Cr1 N2 Zr1 (space group P-6m2)
functional: LAK
remark: doubtful: it includes the strain energy of another functional's geometry
energy of formation: -0.6 eV per atom

InGaS2 (space group P63mc)
functional: PBE+D3(BJ)
bulk modulus: 32 GPa